{"formula": "BaCaHf₂O₆", "sg": "P4mm, tetragonal", "xc": "MACE-MPA-0 (machine-learned potential)", "heat of formation [eV/atom]": -3.48}
{"formula": "SnSi₅C₄Ge₂", "sg": "P3m1, trigonal", "xc": "PBE", "heat of formation [eV/atom]": 0.39}
{"formula": "ScTi₂V", "sg": "Pmm2, orthorhombic", "xc": "PBE", "heat of formation [eV/atom]": 0.16}
{"formula": "TiMo2SnSe8", "sg": "C2/m", "xc": "PBEsol", "heat of formation [eV/atom]": -0.56}
{"formula": "SnAl₂", "sg": "Pnnm, orthorhombic", "xc": "r²SCAN", "heat of formation [eV/atom]": 0.38}
{"formula": "Pb₂SSe", "sg": "Fd3̄m, cubic", "xc": "MS2", "remark": "doubtful: it includes the strain energy of another functional's geometry", "heat of formation [eV/atom]": -0.52}
{"formula": "SbVSe₄", "sg": "P3m1, trigonal", "xc": "PBE+D3(BJ)", "heat of formation [eV/atom]": -0.33}
{"formula": "SrNi₂Al₂O₆", "sg": "I4/mcm, tetragonal", "xc": "PBE+U", "heat of formation [eV/atom]": -2.19}